Within DFT-LDA, a sheet of BiTeCl (space group P63mc) (3 layers) (remark: doubtful) is found to have a valence band maximum below the vacuum level of 7.04 eV.

Within hybrid DFT (HSE06), a 2D form of SnZrSeS<sub>3</sub> (remark: doubtful) is found to have a valence band maximum below the vacuum level of 6.29 eV.

The (0001) surface of SiSn (space group P-6m2) (7.0 Å film, hydrogen-capped) was studied in SCAN, where its valence band maximum below the vacuum level equals 4.69 eV.

the (11-20) MgPbSeTe surface (space group R3m) (6.4 Å film) was studied in hybrid DFT (HSE06), where its valence band maximum below the vacuum level equals 5.03 eV.

the (100) rutile GeO<sub>2</sub> surface (space group P4<sub>2</sub>/mnm) (13.3 Å film) was studied in DFT (r2SCAN), where its valence band maximum below the vacuum level equals 8.75 eV.

Within DFT-LDA, the (100) SnSi<sub>3</sub> surface (space group Pmma) (8.0 Å film, hydrogen-capped) is found to have a valence band maximum below the vacuum level of 4.50 eV.

A 2D form of β-HfNI (2 layers) was studied in DFT (PBE), where its valence band maximum below the vacuum level equals 4.75 eV.

the (010) Al<sub>2</sub>Ga<sub>2</sub>P<sub>3</sub>As surface (space group Cm) (7.9 Å film) was studied in DFT (PBEsol), where its valence band maximum below the vacuum level equals 5.42 eV.